Simulation summary

crystal & case & theory & remark & result \\
\hline
amorphous In-Ga-Zn oxide (In:Ga:Zn = 1:3:6) & Ga atom (bonded to 4 O; 3.84 Å from the defect) at an O vacancy (charge 0; the missing O was bonded to 1 Ga and 3 Zn; nearest metals Zn at 1.5 Å, Ga at 1.5 Å, Zn at 2.0 Å, Zn at 2.3 Å and Zn at 3.4 Å) & r2SCAN meta-GGA & such values missed their lab check; a learned potential made the glass & C_Q (e²qQ/h) of ⁷¹Ga 10.0 MHz; EFG asymmetry parameter η 0.03 \\
amorphous In-Ga-Zn-O (In:Ga:Zn = 3:1:1) & Ga atom (bonded to 4 O; 3.45 Å from the defect) at interstitial H (charge -1; as H on metal; nearest metals Zn at 1.7 Å, In at 1.9 Å, Zn at 2.5 Å, Ga at 3.0 Å and In at 3.1 Å) & HSE06 on r2SCAN geometries & such values missed their lab check; a learned potential made the glass; usually not the lowest form at this charge & C_Q (e²qQ/h) of ⁷¹Ga 16.7 MHz \\
amorphous In-Ga-Zn-O (In:Ga:Zn = 1:1:4) & Ga atom (bonded to 5 O; 3.82 Å from the defect) at an O vacancy holding one H (charge -1; as H on metal; the missing O was bonded to 1 Ga and 2 Zn; nearest metals Zn at 1.6 Å, Zn at 1.7 Å, Zn at 2.1 Å, Zn at 2.2 Å and Zn at 3.3 Å) & r2SCAN meta-GGA & such values missed their lab check; a learned potential made the glass; it may ionize in a larger cell; metals trap two of the electrons, and in HSE06 such forms are almost never as stable as charge +1; includes a lasting rearrangement of the glass & C_Q (e²qQ/h) of ⁷¹Ga 11.3 MHz; EFG asymmetry parameter η 0.52 \\
amorphous InGaZnO4 of low density (4.75 g/cm³) & Ga atom (bonded to 4 O at 1.80 to 1.89 Å) (the higher in coupling of 2 such), defect-free, quenched sample 8 & r2SCAN with semicore states & such values missed their lab check; a learned potential made the glass & C_Q (e²qQ/h) of ⁷¹Ga 22.4 MHz \\
amorphous In-Ga-Zn-O (In:Ga:Zn = 1:4:1) & Ga atom (with a share of the trapped electrons; neighbours O at 1.91, 1.98, 2.00 and 2.13 Å; nearest metal Ga at 2.67 Å; 1.66 Å from the defect) at an O vacancy (charge 0; the missing O was bonded to 1 In and 2 Ga; nearest metals Ga at 1.3 Å, Ga at 1.7 Å, In at 2.5 Å, Ga at 3.1 Å and Ga at 3.4 Å) & HSE06 on r2SCAN geometries & such values missed their lab check; a learned potential made the glass & C_Q (e²qQ/h) of ⁷¹Ga -9.4 MHz; EFG asymmetry parameter η 0.85 \\
amorphous In-Ga-Zn oxide (In:Ga:Zn = 1:2:1) & Ga atom (bonded to 4 O; 3.76 Å from the defect) at an O vacancy holding one H (charge -1; as H on metal; the missing O was bonded to 3 Ga; nearest metals In at 1.6 Å, Zn at 1.7 Å, In at 2.6 Å, Ga at 2.7 Å and Zn at 3.9 Å) & HSE06 on r2SCAN geometries & such values missed their lab check; a learned potential made the glass; metals trap two of the electrons, and in HSE06 such forms are almost never as stable as charge +1; the sign means little, as η is near 1 & C_Q (e²qQ/h) of ⁷¹Ga 18.1 MHz \\
a-Ga2O3 & Ga atom (bonded to 6 O; to 5 O without the defect; 3.71 Å from the defect) at an O vacancy (charge 0; the missing O was bonded to 3 Ga; nearest metals Ga at 1.4 Å, Ga at 1.5 Å, Ga at 2.3 Å, Ga at 3.2 Å and Ga at 3.6 Å) & LAK on r2SCAN geometries & such values missed their lab check; a learned potential made the glass & C_Q (e²qQ/h) of ⁷¹Ga 17.7 MHz \\
amorphous In-Ga-Zn-O (In:Ga:Zn = 2:1:2) & Ga atom (neighbours O at 1.86, 1.89 and 1.90 Å; H at 1.60 Å; nearest metal Ga at 2.99 Å; 1.6 Å from the defect) at interstitial H (charge -1; as H on metal; nearest metals Ga at 1.6 Å, Ga at 2.1 Å, Zn at 2.9 Å, Ga at 3.2 Å and Ga at 3.2 Å) & LAK on r2SCAN geometries & such values missed their lab check; a learned potential made the glass; usually not the lowest form at this charge & C_Q (e²qQ/h) of ⁷¹Ga -10.1 MHz; EFG asymmetry parameter η 0.59 \\
amorphous In-Ga-Zn-O (In:Ga:Zn = 1:3:2) & Ga atom (bonded to 5 O; 3.70 Å from the defect) at an O vacancy holding two H (charge 0; as two H on metals; the missing O was bonded to 1 Ga and 3 Zn; nearest metals Ga at 1.8 Å, Zn at 2.0 Å, Zn at 2.2 Å, Zn at 2.2 Å and Ga at 3.0 Å) & HSE06 on r2SCAN geometries & such values missed their lab check; a learned potential made the glass & C_Q (e²qQ/h) of ⁷¹Ga 32.1 MHz \\
amorphous Ga-Zn oxide (Ga:Zn = 2:1) & Ga atom (bonded to 4 O; 3.40 Å from the defect) (the lower in coupling of 2 such) at an O vacancy holding two H (charge 0; as two H on metals; the missing O was bonded to 3 Ga; nearest metals Ga at 1.9 Å, Ga at 2.0 Å, Ga at 2.4 Å, Ga at 3.3 Å and Ga at 3.4 Å) & r2SCAN meta-GGA & such values missed their lab check; a learned potential made the glass; the sign means little, as η is near 1 & C_Q (e²qQ/h) of ⁷¹Ga 8.4 MHz; EFG asymmetry parameter η 0.94 \\
amorphous In-Ga-Zn-O (In:Ga:Zn = 2:2:1) & Ga atom (bonded to 4 O at 1.82 to 1.86 Å), sample 1, generated by quenching, no defect introduced & LAK on r2SCAN geometries & such values missed their lab check; a learned potential made the glass & C_Q (e²qQ/h) of ⁷¹Ga -14.2 MHz \\
amorphous indium-gallium oxide (1:5 In:Ga) & Ga atom (bonded to 4 O; 2.29 Å from the defect) at interstitial H (charge +1; as a hydroxyl; nearest metals Ga at 2.3 Å, Ga at 2.4 Å, Ga at 2.5 Å, Ga at 2.8 Å and Ga at 3.4 Å) & LAK on r2SCAN geometries & such values missed their lab check; a learned potential made the glass; includes a lasting rearrangement of the glass & C_Q (e²qQ/h) of ⁷¹Ga 13.9 MHz \\
amorphous In-Ga-Zn-O (In:Ga:Zn = 3:2:1) & Ga atom (bonded to 4 O; 2.96 Å from the defect) at interstitial H (charge +1; as a hydroxyl; nearest metals Zn at 2.4 Å, Ga at 2.5 Å, In at 2.6 Å, In at 2.9 Å and Ga at 3.0 Å) & LAK on r2SCAN geometries & such values missed their lab check; a learned potential made the glass; the sign means little, as η is near 1 & C_Q (e²qQ/h) of ⁷¹Ga -12.1 MHz \\
amorphous In-Ga-Zn oxide (In:Ga:Zn = 2:3:1) & Ga atom (with a share of the trapped electrons; neighbours O at 1.86, 1.92 and 1.94 Å; nearest metal In at 2.70 Å; 3.41 Å from the defect) at interstitial H (charge -1; as a hydroxyl; nearest metals Zn at 2.5 Å, Ga at 2.6 Å, In at 2.8 Å, In at 2.9 Å and In at 3.0 Å) & HSE06 on r2SCAN geometries & such values missed their lab check; a learned potential made the glass; metals trap two of the electrons, and in HSE06 such forms are almost never as stable as charge +1; includes a lasting rearrangement of the glass & C_Q (e²qQ/h) of ⁷¹Ga -18.6 MHz; EFG asymmetry parameter η 0.16 \\
amorphous In-Ga-Zn-O (In:Ga:Zn = 2:1:1) & Ga atom (bonded to 4 O; 2.80 Å from the defect) at interstitial H (charge -1; as H on metal; nearest metals In at 1.8 Å, In at 1.9 Å, Ga at 2.8 Å, In at 3.4 Å and Ga at 3.5 Å) & r2SCAN meta-GGA & such values missed their lab check; a learned potential made the glass; usually not the lowest form at this charge & C_Q (e²qQ/h) of ⁷¹Ga 18.2 MHz; EFG asymmetry parameter η 0.54 \\
amorphous In-Ga oxide (In:Ga = 1:1) & Ga atom (bonded to 4 O at 1.82 to 1.87 Å) (the 3rd highest in coupling of 3 such), defect-free, quenched sample 4 & HSE06 on r2SCAN geometries & such values missed their lab check; a learned potential made the glass & C_Q (e²qQ/h) of ⁷¹Ga 15.2 MHz \\